Calculated properties

Cr₂BaAs₂ (space group I4/mmm, tetragonal) was studied in r²SCAN, where its ρ equals 5.75 g/cm3, its decomposition energy (negative if stable) equals -62 meV per atom, its atomisation energy per atom equals 3.69 eV atom⁻¹ and its N(E_F) equals 0.56 per eV per atom.